First-principles data

amorphous SiO2 with 4.1 OH/nm², reaction [C4H9O3P]H* + HfCp2Me2 → [C4H9O3P]Hf(C5H5)2Me* + CH4 (HfCp2Me2 = bis(cyclopentadienyl)dimethylhafnium) at a full inhibitor layer of butylphosphonic acid (bound by BuPO3H2 + OH* → PC4H10O3* + H2O; 3.4 per nm²), less one molecule per cell,, 1.45 nm² surface unit cell, gas-phase pressure of 10 Pa | transition-state theory on r²SCAN+rVV10 (remark: not checked against measurements; one patch of a glass that a learned potential made; the slab has a lower form; with estimated vibrations) | base-10 logarithm of the product desorption rate constant in s⁻¹ at 250 °C 10.9 | base-10 logarithm of the reactive sticking coefficient, 250 °C -5.7